formula  symmetry  method  E_f [eV/atom]
GdReO4I2  I-4m2  r²SCAN+rVV10  -1.96
Co6NiRh  Fm-3m  DFT (r2SCAN)  0.01
scheelite-type NaTcO4  -  DFT (r2SCAN)  -1.78
CaB2C4  C2  DFT (r2SCAN)  -0.32